First-principles data

* reaction AlCl3* → AlCl2* + Cl* on Al-terminated RuAl(100) precovered with 1.9 tmm per nm², 1.07 nm² cell, tmm: trimethylenemethane: r²SCAN+rVV10//rev-vdW-DF2 (remark: the same calculation in rev-vdW-DF2 missed its lab check on clean surfaces' barriers; the saddle has no imaginary mode on a rigid slab; the saddle is mainly another motion than the bond's breaking; the clean surface's value is doubtful) energy of the transition state less that on the clean surface, both relative to the gas 0.57 eV
* reaction AlH3(N(CH3)3)* → AlH3* + N(CH3)3* on Al-terminated γ-TiAl(110) precovered with 7.3 Br per nm², 1.37 nm² cell: RPBE//rev-vdW-DF2 (remark: the layer has a lower arrangement that the search missed; the barrier may be too high, as the path starts above the reactants' lowest state; the saddle has no imaginary mode on a rigid slab; the surface itself rearranges; counts from the reactant's rearranged layer; the top may be too high, as its layer is in a higher form than the reactant's; may include a further rebuilding of the surface) energy of the transition state less that on the clean surface, both relative to the gas 0.47 eV
* the reaction Mo((CH3)3CN)2(N(CH3)2)2* → Mo((CH3)3CN)2(N(CH3)2)* + N(CH3)2* on Mo(110) precovered with 14.3 Zn per nm², 1.75 nm² cell: rev-vdW-DF2 (remark: this method missed its lab check on clean surfaces' barriers; DFT didn't follow the whole path; it binds differently on the clean surface) energy of the transition state less that on the clean surface, both relative to the gas 3.51 eV
* reaction CH3OH* → CH3* + OH* on Ru(0001) precovered with 1.3 hfac per nm², 1.59 nm² cell, hfac: hexafluoroacetylacetonate: rev-vdW-DF2 (remark: this method missed its lab check on clean surfaces' barriers; the barrier may be too high, as the path starts above the reactants' lowest state; the clean surface's cell may differ in width) energy of the transition state less that on the clean surface, both relative to the gas -0.02 eV
* reaction Rh(CH2CHCHCH2)(Cp)* → Rh(cyclo[CCHCHCHCH])(CH2CHCHCH2)* + H* on Rh(211) precovered with 7.3 CO per nm², 1.78 nm² cell: rev-vdW-DF2 (remark: this method missed its lab check on clean surfaces' barriers; it binds differently on the clean surface) energy of the transition state less that on the clean surface, both relative to the gas 1.50 eV
* reaction NiCp(NO)* → Ni(cyclo[CCHCHCHCH])(NO)* + H* on Ni-terminated δ-Ni2Si(100) (axes b < a < c) precovered with 13.4 Si per nm², 1.05 nm² cell: r²SCAN+rVV10//rev-vdW-DF2 (remark: the same calculation in rev-vdW-DF2 missed its lab check on clean surfaces' barriers; the surface itself rearranges; it binds differently on the clean surface) energy of the transition state less that on the clean surface, both relative to the gas 0.83 eV
* the reaction ScCp2Cl* → ScCp2* + Cl* on Al/Sc-terminated Al3Sc(111) precovered with 3.4 CH3CH(CH2)CH3 per nm², 2.03 nm² cell: rev-vdW-DF2 (remark: this method missed its lab check on clean surfaces' barriers; the barrier may be too high, as the path starts above the reactants' lowest state; it binds differently on the clean surface) energy of the transition state less that on the clean surface, both relative to the gas 2.15 eV
* reaction SiH2I2* → SiH2I* + I* on Si-terminated MnP-type RhSi(011) (axes b < a < c) precovered with 4.4 PF3 per nm², 1.58 nm² cell: rev-vdW-DF2 (remark: this method missed its lab check on clean surfaces' barriers; it binds differently on the clean surface) energy of the transition state less that on the clean surface, both relative to the gas 1.11 eV
* surface reaction SiH$_{3}$Cl_ad → SiH$_{3}$_ad + Cl_ad on Si-terminated NiSi$_{2}$(111) in the presence of 15.6 coadsorbed Ni per nm², 1.15 nm² cell: rev-vdW-DF2 (remark: this method missed its lab check on clean surfaces' barriers; it binds differently on the clean surface) energy of the transition state less that on the clean surface, both relative to the gas -1.73 eV
* surface reaction TaF$_{5}$_ad → TaF$_{4}$_ad + F_ad on Si-terminated TaSi$_{2}$(10$\bar{1}$2) in the presence of 13.8 coadsorbed H per nm², 1.53 nm² cell: RPBE//rev-vdW-DF2 (remark: the layer rearranges into a higher form than its reference, and a lower one may exist; it binds differently on the clean surface) energy of the transition state less that on the clean surface, both relative to the gas 0.48 eV
* reaction Ni(tmeda)Cl2* → Ni(tmeda)Cl* + Cl* on Ni/Si-terminated NiSi(111) precovered with 2.6 H per nm², 1.54 nm² cell, tmeda: tetramethylethylenediamine: r²SCAN+rVV10//rev-vdW-DF2 (remark: the same calculation in rev-vdW-DF2 missed its lab check on clean surfaces' barriers; may be bound too weakly, as this method favours another spin; it binds differently on the clean surface) energy of the transition state less that on the clean surface, both relative to the gas 0.48 eV
* the reaction SiH3Cl* → SiH3* + Cl* on Si-terminated NbSi2(10-12) precovered with 7.8 CH3O per nm², 1.53 nm² cell: r²SCAN+rVV10//rev-vdW-DF2 (remark: the same calculation in rev-vdW-DF2 missed its lab check on clean surfaces' barriers; the saddle has no imaginary mode on a rigid slab; the surface itself rearranges; the layer rearranges into a higher form than its reference, and a lower one may exist; the barrier may be too low, as DFT didn't follow the whole path; it binds differently on the clean surface) energy of the transition state less that on the clean surface, both relative to the gas 2.43 eV
* surface step WOCl$_{4}$* + Si* → WOCl$_{3}$* + SiCl* on the Si-terminated tetragonal WSi$_{2}$(112) surface carrying 14.5 preadsorbed Si per nm², 1.24 nm² cell: rev-vdW-DF2 (remark: this method missed its lab check on clean surfaces' barriers; the surface itself rearranges; the search may have missed a lower arrangement of the layer; the clean surface was searched harder than the layer; only an estimate, as no saddle converged) energy of the transition state less that on the clean surface, both relative to the gas 0.80 eV
* reaction Ir(MeCp)(cod)* + O* → Ir(cyclo[CCH2CH2CHCHCH2CH2CH])(MeCp)* + OH* on Ir(111) precovered with 7.4 O per nm², 1.61 nm² cell, cod: 1,5-cyclooctadiene: optB88-vdW//rev-vdW-DF2 (remark: the same calculation in rev-vdW-DF2 missed its lab check on clean surfaces' barriers; it binds differently on the clean surface; the clean surface's cell may differ in width) energy of the transition state less that on the clean surface, both relative to the gas 0.78 eV
* the reaction SiH3Cl* → SiH3* + Cl* on Si-terminated Mo3Si(110) precovered with 8.9 Cl per nm², 1.35 nm² cell: rev-vdW-DF2 (remark: this method missed its lab check on clean surfaces' barriers; the saddle has no imaginary mode on a rigid slab; the layer rearranges into a higher form than its reference, and a lower one may exist; DFT didn't follow the whole path; it binds differently on the clean surface) energy of the transition state less that on the clean surface, both relative to the gas 3.78 eV
* the reaction Si3H8* + Cl* → SiH3SiH2SiH2* + HCl* on Si-terminated tetragonal MoSi2(112) precovered with 8.1 Cl per nm², 1.24 nm² cell: r²SCAN+rVV10//rev-vdW-DF2 (remark: the same calculation in rev-vdW-DF2 missed its lab check on clean surfaces' barriers; the layer has a lower arrangement that the search missed; the barrier may be too high, as the path starts above the reactants' lowest state; the surface itself rearranges; the layer rearranges into a higher form than its reference, and a lower one may exist; may include a further rebuilding of the surface) energy of the transition state less that on the clean surface, both relative to the gas 1.88 eV
* surface reaction Si$_{3}$H$_{8}$(ads) → SiH$_{3}$SiH$_{2}$(ads) + SiH$_{3}$(ads) on Co/Si-terminated CoSi(100) with preadsorbed Si at a coverage of 13.7 nm⁻², 1.17 nm² cell: rev-vdW-DF2 (remark: this method missed its lab check on clean surfaces' barriers; it binds differently on the clean surface) energy of the transition state less that on the clean surface, both relative to the gas 3.44 eV
* reaction Al(dmap)* → Al* + dmap* on Al-terminated θ-CuAl2(001) precovered with 2.7 dmap per nm², 1.83 nm² cell, dmap: 1-dimethylamino-2-propoxide: rev-vdW-DF2 (remark: this method missed its lab check on clean surfaces' barriers; the layer rearranges into a higher form than its reference, and a lower one may exist; the search may have missed a lower arrangement of the layer; only an estimate, as no saddle converged; it binds differently on the clean surface; the clean surface's cell may differ in width; the clean surface's value is doubtful) energy of the transition state less that on the clean surface, both relative to the gas 1.81 eV
* elementary step SiH$_{2}$I$_{2}$(ads) → SiH$_{2}$I(ads) + I(ads) on CsCl-structured RuSi(110) terminated by both Ru and Si, at CO precoverage of 6.2 nm⁻², 0.97 nm² cell: RPBE//rev-vdW-DF2 (remark: the saddle has no imaginary mode on a rigid slab; the clean surface's value is doubtful) energy of the transition state less that on the clean surface, both relative to the gas 2.58 eV